{"compound": "ferroelectric orthorhombic hafnium oxide", "system": "Sr_Hf–F_O, most favourable atomic arrangement for each defect charge", "method": "DFT-HSE06", "remark": "not checked against measurements", "defect relaxation volume in charge state -3 at E_F = E_VBM [Å3]": 16.3, "defect relaxation volume in charge state -3 at E_F = E_CBM [Å3]": 12.1, "slope of defect formation energy vs. (001) biaxial tensile strain, charge state -3, Fermi level at VBM [meV/%]": -222, "dE_f/dε (uniaxial stress ∥ [100], tensile ε > 0, q = -3, E_F = E_VBM) [meV/%]": -26}
{"compound": "amorphous multicomponent oxide with In, Ga and Zn cations in a mole ratio of 5:1:3", "system": "In atom (bonded to 5 O; to 6 O without the defect; 1.39 Å from the defect) at an O vacancy (charge +2; the missing O was bonded to 2 In and 1 Ga; nearest metals In at 1.4 Å, In at 2.5 Å, Zn at 2.9 Å, Ga at 3.0 Å and Zn at 3.3 Å)", "method": "LAK on r2SCAN geometries", "remark": "such values missed their lab check, which had only other elements; a learned potential made the glass; includes a lasting rearrangement of the glass", "C_Q(¹¹⁵In) [MHz]": 234}
{"compound": "interstitial O in amorphous InGaZnO4 (cooling rate of 270 × 10¹² K/s)", "system": "site hosting a peroxide (O–O) dimer at q = 0, O neighbours In at 2.15, 2.21 Å and Zn at 2.36 Å, partner O neighbours Zn at 1.99, 2.12 Å", "method": "DD-PBE0", "remark": "a learned potential made the glass; not checked against measurements, and a related check on crystals missed; a single hole may be bound too weakly; one site in one model; a lower form of another sort isn't counted", "effective correlation energy U [eV]": -1.08}
{"compound": "tantalum", "space_group": "Im-3m", "system": "Ru randomly substituted for Ta, concentration of 3.0 per 100 host sites, no thermal vibrations, isotropic average", "method": "LDA + Kubo-Greenwood on PBEsol geometries", "residual electrical resistivity [uOhm cm]": 5.6, "residual electrical resistivity normalized by defect concentration [μΩ cm per % of sites]": 1.9}
{"compound": "Al(CH3)2Cl* → Al(CH3)Cl* + CH3* on the Al/Ni-terminated NiAl(110) surface with 1.2 iPr-dad nm⁻² preadsorbed", "system": "1.64 nm² cell, iPr-dad: 1,4-diisopropyl-1,4-diazabutadiene", "method": "RPBE//rev-vdW-DF2", "remark": "the clean surface's cell may differ in width", "transition-state energy relative to that on the clean surface, both referenced to the gas phase [eV]": 0.55}
{"compound": "(CH3)3CNH2* → CH3C(CH2)(CH3)NH2* + H* on Ir(111) with 2.5 nm⁻² of preadsorbed N,N'-dimethylacetamidinate", "system": "1.61 nm² cell, Me-amd: N,N'-dimethylacetamidinate", "method": "rev-vdW-DF2", "remark": "this method missed its lab check on clean surfaces' barriers", "reaction barrier measured from the adsorbed reactant [eV]": 0.77}
{"compound": "ordered Hf0.5Zr0.5O2", "space_group": "P21", "system": "point defect Au_i, alloy with an ordered atomic arrangement", "method": "G0W0@r2SCAN + r2SCAN relaxation energies", "remark": "a lower state may be missing; spin-orbit coupling matters here, and is left out; less sure for a partly filled d or f shell; the carriers may be the host's own; the host's gap may be too narrow; not converged with the cell's size; not checked against measurements", "transition level (1+/3+) above E_v [eV]": 1.50, "transition level (1-/1+) above E_v [eV]": 3.36}
{"compound": "reaction H2O* + O* → 2 OH* on Si-terminated NbSi2(10-12) precovered with 13.7 O per nm²", "system": "slab cell with a surface area of 1.53 nm²", "method": "RPBE//rev-vdW-DF2", "remark": "not checked against measurements; the surface itself rearranges; the layer rearranges into a lower form than its reference; the layer rearranges into a higher form than its reference, and a lower one may exist; the layer has a lower arrangement that the search missed; may include a further rebuilding of the surface", "reaction energy for separately adsorbed reactants and products [eV]": -2.64}
{"compound": "a free-standing (-111) film of 3 cation layers cut from monoclinic (P21/c) ZrO2", "system": "with 4 H2O taken up on each face per 44 Å² cell", "method": "PBEsol on r2SCAN+rVV10 geometries", "remark": "not checked against measurements; some molecules are loosely bound and turn easily; sensitive to the arrangement of H", "magnitude of the vacuum-level step across the film [eV]": 0.04}
{"compound": "gas-phase reaction MoCp2 + Si(NH2)(OSiH3)3 → MoH(NHSi(OSiH3)3)Cp2", "system": "second reactant: a molecular model of an amino group on oxide; surface modeled: silicon oxynitride", "method": "ωB97X-D3(BJ)", "Mo partial charge in the first reactant (Hirshfeld scheme) [e]": 0.36, "separation between the H and N atoms of the second reactant's reacting bond [Å]": 1.01, "second-reactant Mayer bond order for the H–N bond that undergoes reaction": 0.93}
{"compound": "γ-InSe (R3m) doped with Br on 2% of the Se sites (3.4×10²⁰ cm⁻³)", "system": "bulk layered crystal, periodic array of neutral dopants, site beside 3 In (in its layer's upper half, along z), at the undoped r2SCAN+rVV10 lattice, site symmetry 3m", "method": "r2SCAN+rVV10", "remark": "not checked against measurements; another form is close in energy, and other methods may prefer it", "⟨d_NN⟩ around Br [Å]": 2.826, "displacement of the Br atom from its ideal lattice site [Å]": 0.11, "average nearest-neighbor distance of the replaced atom in the undoped crystal [Å]": 2.645}
{"compound": "gas-phase silylation Rh(Me-amd)(CO)2 + Si2H6 → Rh(SiH3)(CO)2 + SiH3N(C(CH3)(NCH3))(CH3)", "system": "Me-amd: N,N'-dimethylacetamidinate", "method": "r2SCAN-D4//ωB97X-D3(BJ)", "remark": "not checked against measurements", "relative enthalpy ΔH of the singlet TS in step 1 of 2 at 298 K (separated reactants as zero) [kJ/mol]": 36.9}
{"compound": "Al3Cu2", "space_group": "P-3m1", "system": "freestanding 2.99-nm-thick (0001)-oriented thin film, slab of 30 atomic planes cleaved to leave Al 0.95 Å above the underlying Cu plane on each face, conduction along [1-100] at 300 K", "method": "DFT-r2SCAN", "remark": "not checked against measurements; magnetic here, unlike the bulk, perhaps spuriously; another spin state competes", "ballistic conductance normalised to width [G₀/nm]": 21.2, "ballistic conductance per unit area [×10¹⁵ S/m²]": 0.549, "ballistic conductance per area normalized to the bulk value": 0.984, "σ/σ_bulk (same constant τ)": 0.810, "G↑/(G↑ + G↓) in the ballistic limit (↑ = majority spin) [%]": 52}
{"compound": "zinc-blende ZnS", "space_group": "F-43m", "system": "interstitial Ti, in the growth that favours it most, with chemical potentials relative to the elements of -1.35 eV for Ti", "method": "r2SCAN with HSE06 band edges", "remark": "a lower state may be missing; an unsure finite-size correction; not checked against measurements", "energy of formation for net charge +4 with the electron chemical potential at the VBM [eV]": -1.42, "energy of formation for net charge +3 with the electron chemical potential at the VBM [eV]": -1.06}
{"compound": "reaction Sc(MeCp)* → Sc* + (MeCp)* on Sc/Si-terminated ScSi(010) (axes c < a < b)", "method": "r2SCAN+rVV10//rev-vdW-DF2", "remark": "the same calculation in rev-vdW-DF2 missed its lab check; the saddle has no imaginary mode on a rigid slab; DFT didn't follow the whole path", "reaction barrier measured from the adsorbed reactant [eV]": 1.23}
{"compound": "theta-alumina", "space_group": "C2/m", "system": "point defect Hf_Al, 6-fold O-coordinated Al site, mean distance 1.93 Å, total magnetic moment 1 μB for q = 0 and 0 μB for q = -1", "method": "HISS", "remark": "such values missed their lab check", "vertical photoionisation energy for electron release from charge state -1 [eV]": 3.01, "photon energy of vertical emission on hole capture at charge -1, if radiative [eV]": 4.82}
{"compound": "an adlayer of acac on Pt(111)", "system": "1.29 nm² cell, acac: acetylacetonate", "method": "optB88-vdW//rev-vdW-DF2", "remark": "not checked against measurements", "average formation energy per adsorbate at a coverage of 0.8 nm⁻², relative to gas-phase CH4, H2O and H2 [eV]": 4.73, "average formation energy per adsorbate at a coverage of 1.6 nm⁻², relative to gas-phase CH4, H2O and H2 [eV]": 4.70, "average formation energy per adsorbate at a coverage of 2.3 nm⁻², relative to gas-phase CH4, H2O and H2 [eV]": 4.69, "average formation energy per adsorbate at a coverage of 3.1 nm⁻², relative to gas-phase CH4, H2O and H2 [eV]": 4.90, "average formation energy per adsorbate at a coverage of 4.7 nm⁻², relative to gas-phase CH4, H2O and H2 [eV]": 5.29}
{"compound": "amorphous SiO2 with 4.1 OH per nm²", "system": "band of the Si-O stretch of OH bonded to Si (mixed with the antisymmetric Si-O stretch of OH bonded to Si; bend of OH bonded to Si; the higher in wavenumber of 2 such; one mode per cell), 1.5 nm² cell", "method": "rev-vdW-DF2", "remark": "such values missed their lab check in r2SCAN+rVV10; one small patch, and a learned potential made the glass", "vibrational frequency in the harmonic approximation [cm-1]": 1044}
{"compound": "amorphous multicomponent oxide with In, Ga and Zn cations in a mole ratio of 1:2:1", "system": "Ga atom (bonded to 4 O; 3.85 Å from the defect) at an O vacancy with one H 3.9 Å away (charge -1; as H on metal; the missing O was bonded to 2 Ga and 1 Zn; the metals nearest to the vacant site are Ga at 1.3 Å, Ga at 2.1 Å, In at 2.1 Å, Ga at 3.3 Å and Ga at 3.4 Å)", "method": "DFT-r2SCAN", "remark": "not checked against measurements; a learned potential made the glass; metals trap two of the electrons, and in HSE06 such forms are almost never as stable as charge +1; without the cell's charged background, about 0.2 eV higher per unit of positive charge; with the core hole its sign may differ", "Ga 1s BE shift (initial state only) vs. mean Ga BE of the defect-free film [eV]": -0.46, "initial-state Ga 1s core-level shift (CLS) from the same atom's binding energy in the pristine structure [eV]": -0.04}
{"compound": "rhodium aluminide", "space_group": "Pm-3m", "system": "vacancy-mediated migration of iridium, Rh-site substitutional–vacancy pair, vacancy also on the Rh site", "method": "RPBE on r2SCAN geometries", "remark": "not checked against measurements", "E_b(solute–vacancy), with E_b > 0 for attraction [eV]": 0.09}
{"compound": "N_O in amorphous In-Ga-Zn-O (In:Ga:Zn = 1:1:4)", "system": "original O-site coordination: Ga, Zn and In at 1.83, 1.98 and 2.05 Å, respectively", "method": "DD-PBE0", "remark": "a learned potential made the glass; not checked against measurements, and a related check on crystals missed; a single hole may be bound too weakly; one site in one model; includes a lasting rearrangement of the glass", "donor level (0/1+) below E_c [eV]": 0.56, "donor level (0/1+) above E_v [eV]": 2.61}
{"compound": "monoclinic gallium oxide", "system": "S_O–Li_Ga, most favourable atomic arrangement for each defect charge", "method": "DFT-r2SCAN", "remark": "not checked against measurements", "relaxation volume in charge state 0 [Å3]": 7.5, "strain derivative of the formation energy in charge state 0 under tensile biaxial strain in the (001) plane [meV/%]": -79, "formation energy change per unit tensile strain under [100] uniaxial stress, defect charge 0 [meV/%]": -48}
{"compound": "Hf at the Σ5 (001) twist grain boundary in fcc Rh", "system": "substituting on the most open Rh site, one solute atom per 0.72 nm²", "method": "DFT-r2SCAN", "remark": "this method missed its lab check", "energy of the segregated solute minus that of the solute on a substitutional site in bulk Rh [eV]": -0.43}
{"compound": "solid Ru(C11H17)(C7H5F6) (C11H17 has SMILES CCc1c(C)c(C)[c-](C)c1C, C7H5F6 has SMILES C=C(C=C([CH2-])C(F)(F)F)C(F)(F)F)", "system": "molecular crystal, space group P21, 2 formula units per primitive cell", "method": "r2SCAN+rVV10//rev-vdW-DF2", "remark": "the same calculation in rev-vdW-DF2 missed its lab check on differences between like compounds", "solid-to-gas enthalpy change at 298 K [kJ/mol]": 120.2}
{"compound": "interstitial C near the interface of SiO2 on 4H-SiC(11-20)", "system": "6.3 Å into the 4H-SiC from interface 2, bonded to 1 C + 2 Si at charge +2, bonded to 1 C + 3 Si at charge -2", "method": "DFT-HSE06", "remark": "one site in one model; this method missed its lab check", "-1/-2 trap level above the valence band edge of 4H-SiC [eV]": 2.79, "E_C − ε(-1/-2) of 4H-SiC [eV]": 0.34, "(-1/-2) charge transition level above the VBM of amorphous SiO2 [eV]": 4.92, "trap depth below the conduction band of amorphous SiO2, -1/-2 transition [eV]": 2.55}
{"compound": "amorphous phase of SnO2", "system": "one triplet O2 molecule, site of lowest insertion energy in one supercell, nearest atom of the unperturbed glass 1.28 Å from its center, tightest contact O–O 2.34 Å, thermal motion neglected", "method": "r2SCAN+rVV10", "remark": "a learned potential made the glass; bonds of the glass change; the search can miss sites where the gas takes an electron or reacts", "net AIM charge on the molecule [e]": -0.20, "molecular spin population as a fraction of that of the isolated molecule": 0.87, "molecular bond length d [Å]": 1.247, "maximum atomic displacement of the glass [Å]": 1.04, "strain energy stored in the glass [eV]": 0.50, "ΔE_strain remaining in the host after gas removal [eV]": 0.04}
{"compound": "gaseous Mo(EtCp)(NO)", "system": "name: (ethylcyclopentadienyl)(nitrosyl)molybdenum", "method": "G0W0@ωB97X-D3(BJ)//ωB97X-D3(BJ)", "remark": "not checked against measurements; a ground state's spin is unsure", "negative of the energy of occupied level 19 relative to vacuum, counted from the highest, degenerate levels grouped [eV]": 15.1, "negative of the energy of occupied level 20 relative to vacuum, counted from the highest, degenerate levels grouped [eV]": 15.4, "negative of the energy of occupied level 21 relative to vacuum, counted from the highest, degenerate levels grouped [eV]": 15.4, "negative of the energy of occupied level 22 relative to vacuum, counted from the highest, degenerate levels grouped [eV]": 17.0, "negative of the energy of occupied level 23 relative to vacuum, counted from the highest, degenerate levels grouped [eV]": 18.0, "negative of the energy of occupied level 24 relative to vacuum, counted from the highest, degenerate levels grouped [eV]": 18.3}
{"compound": "Bi3SbTe6", "space_group": "R-3m", "system": "point defect H_Te, ordered alloy, Wyckoff position 6c coordinated by 3 Bi atoms at 3.07 Å on average", "method": "DFT-HSE06", "remark": "this charge state isn't settled", "d_min(H–Te), q = +3 [Å]": 1.68, "displacement of H from the lattice site in charge state +3 [Å]": 2.10, "d_min(H–Bi), q = +1 [Å]": 1.90, "displacement of H from the lattice site in charge state +1 [Å]": 1.18, "d_min(H–Bi), q = -3 [Å]": 1.84, "displacement of H from the lattice site in charge state -3 [Å]": 1.53}
{"compound": "cobalt aluminide", "space_group": "Pm-3m", "system": "cleavage fracture on (111) planes, stepped fracture surface, lateral cell size 3.99 Å by 6.91 Å", "method": "r2SCAN+rVV10 on r2SCAN geometries", "remark": "not checked against measurements", "Griffith work of fracture after relaxation (both fracture surfaces together, lowest-energy structure identified by r2SCAN) [J m-2]": 6.46}
{"compound": "aluminum nitride", "system": "H_i–Zn_Al, total magnetization (μB): 0 for q = 0, 1 for q = -1, metastable minimum for q = 0", "method": "DD-r2SCAN", "remark": "one charge is never the lowest (negative U); one vibration describes it poorly; the carrier changes its orbital on the way; from an extrapolated curve; such barriers missed their lab check, and real ones can be far lower", "classical electron capture barrier at charge 0 from the configuration coordinate diagram [eV]": 0.69, "non-radiative electron-capture barrier by Marcus theory, starting from charge state 0 [eV]": 0.62}
{"compound": "zinc-blende Ge0.5Si0.5", "system": "point defect Co_Ge, ordered approximant, zero net defect charge, unpaired electrons: 1", "method": "r2SCAN + T-matrix", "remark": "not checked against measurements; leaves out scattering by the defect's spin or reorientation; rough, as its electronic state depends on the k-points; the real, disordered material conducts heat much less well", "lowest phonon scattering resonance frequency (sharp or broad) from phase-shift analysis [THz]": 1.8}
{"compound": "Al(111) (clean surface)", "system": "surface Al atom (bonded to 9 Al, and to Cl of the adsorbate; 0.1 Å above the adsorbate-free surface's top heavy atom) beside reacted Si2Cl6 (split into Cl5Si2 (on Al) and Cl (on Al)), at a coverage of 0.91/nm²", "method": "r2SCAN+rVV10", "remark": "other products may be lower", "minimum Al–Al bond length [Å]": 2.79, "maximum Al–Al bond length [Å]": 2.92, "bond length between surface Al and adsorbate Cl [Å]": 2.61}